crystal & space group & system & functional & V/N [A^3/atom] \\
\hline
LiHCl$_2$ & P6$_3$/mmc & - & rev-vdW-DF2 & 19 \\
NaCuS & P6$_3$/mmc & - & DFT-r2SCAN & 18 \\
Na$_4$Mn$_4$P$_3$N & Pmmn & - & DFT-r2SCAN & 18 \\
CuB6S2 & C2/m & no spin & DFT-PBE & 11 \\